## Sr₂Se₃ (space group I4₁md), P = 4 GPa
HSE06 hybrid DFT results
unit cell dimension a: 5.748 angstrom
c-axis length: 15.72 angstrom
theoretical density: 5.271 g/cm³
average nearest-neighbor distance: 2.743 angstrom
shortest Se nearest-neighbour distance: 2.379 angstrom
maximum first-shell bond length around selenium: 3.136 angstrom

## MgTi2Sn (space group P4/mmm)
r2SCAN meta-GGA results
theoretical density: 5.318 g/cm³
average nearest-neighbor distance: 2.930 angstrom
unit cell dimension a: 4.144 angstrom
c-axis length: 4.341 angstrom
mean distance between the titanium site and the 12 closest atoms: 2.977 angstrom

## ordered Cd₀.₅Zn₀.₅O (space group Pmn2₁)
PET-MAD-S 1.6 (machine-learned potential) results
V/N: 13.7 Å3/atom

## VNbTaN₃ (space group P3)
DFT (PBEsol) results
E_f: -1.23 eV atom⁻¹